Simulation summary

BaGa<sub>2</sub>I<sub>6</sub> (No. 146) was studied in HSE06+D3, where its calculated band-gap energy equals 3.41 eV. BiZnO<sub>3</sub> (No. 146) was studied in r2SCAN, where its magnetization M equals 0.00 Bohr magnetons per atom. Zr2GeTe (P63/mmc) was studied in r2SCAN, where its modulus of rigidity (G) equals 58 GPa and its Young's modulus equals 146 GPa. Sr<sub>2</sub>Pb<sub>2</sub>CuFeO<sub>6</sub> (No. 26) was studied in r2SCAN+U, where its bulk modulus equals 76 GPa. Within r2SCAN, Ca<sub>2</sub>SnSe<sub>4</sub> (No. 62) is found to have a formation enthalpy of -1.50 eV per atom. Within r2SCAN, Hf<sub>6</sub>Cu<sub>7</sub>Zn<sub>16</sub> (No. 225) is found to have a magnetization M of 0.00 Bohr magnetons per atom. The (011) face of Ca<sub>2</sub>CrWO<sub>6</sub> (No. 14) was studied in r2SCAN, where its γ<sub>surf</sub> equals 1.28 J/m2. Within G₀W₀@r2SCAN (with r2SCAN's spin-orbit coupling added), Cd5Se4S (R3m) is found to have a calculated G0W0+SOC direct band gap of 1.61 eV and a smallest vertical gap minus band gap by single-shot GW including spin-orbit effects of 0.00 eV.